Simulation summary

Sn_Ga with added H near the a-HfO$_2$/a-InGa$_3$Zn$_2$O$_8$ interface, 1.2 Å into the amorphous InGa3Zn2O8 from interface 1 by HISS (remark: one site in one model; one charge is only metastable; the glass itself may hold the carrier; includes a wider rearrangement of the stack; its depth differs with its charge; the same calculation in HSE06 missed its lab check) → transition level above valence band of amorphous InGa3Zn2O8 (+2/0) 4.16 eV
N_O near the a-Al$_2$O$_3$/a-InGa$_3$Zn$_2$O$_8$ interface, 0.2 Å into the amorphous InGa3Zn2O8 from interface 1 by HSE06 (remark: one site in one model; a metastable level; the glass itself may hold the carrier; this method missed its lab check) → transition level above valence band of amorphous InGa3Zn2O8 (+1/0) 2.17 eV